Y2MgGeO6 (space group R3) | DFT (r2SCAN) | energy of formation: -3.09 eV/atom
Cs$_2$BiCuCl$_6$ (space group P6$_3$mc, hexagonal) | r²SCAN+rVV10 | density: 4.33 g/cm³ | energy above competing phases: 18 meV/atom | cohesive energy: 3.22 eV/atom
ThMo$_2$Si$_2$C (space group P4/mmm, tetragonal) | DFT (r2SCAN) | volume: 16.0 Å³/atom
cadmium silicon diarsenide (space group C222, orthorhombic) | hybrid DFT (HSE06) | calculated band gap: 1.08 eV; vs experiment: CdSiAs2 (chalcopyrite, I-42d): band gap 1.6 eV (298 K)
NaNb(BO$_3$)$_2$ (space group P$\bar{3}$1c, trigonal) | DFT (r2SCAN) | energy of formation: -2.64 eV/atom
wurtzite-derived Mg$_2$PN$_3$ | DFT (r2SCAN) | bulk modulus: 162 GPa
Ga$_2$Ti$_7$O$_6$ (space group C2/m, monoclinic) | r²SCAN+rVV10 | density: 5.39 g/cm³ | energy above competing phases: -4 meV/atom | cohesive energy: 6.24 eV/atom | states at Fermi level: 0.33 per eV per atom
CaMnGa$_2$Ge (space group P4/nmm, tetragonal) | DFT (r2SCAN) | largest atomic moment: 3.80 μB | magnetisation: 0.00 T | size of the spin polarisation at Fermi level: 0.0 % | lead of parallel spins over the best other order: -203 meV per magnetic atom